Computed values

PW6B95-D3(BJ)//ωB97X-D3(BJ) gives the reactant complex of the gas-phase abstraction Cu(acac)2 + O → Cu(CH3C(O)CHC(CH2)O)(acac) + OH (quartet; acac: acetylacetonate) (remark: not checked against measurements) a relative enthalpy at 298 K (vs. separated reactants) of -11.3 kJ/mol.
r²SCAN predicts that the complex formed by a fluorine-for-oxygen substitution and a carbon-for-silicon substitution in quartz (silicon(IV) oxide) (space group P3_221) (net spin 0 μB at charge +1 and 1 μB at charge 0, in a metastable form at charge 0) (remark: the carrier changes its orbital on the way; such barriers missed their lab check, and real ones can be far lower) has a non-radiative electron-capture barrier by Marcus theory, starting from charge state +1 of 0.00 eV, a classical barrier to hole trapping by the defect in charge state 0, from configuration-coordinate curves of 0.44 eV and an E_b (Marcus), hole capture, q = 0 of 0.47 eV.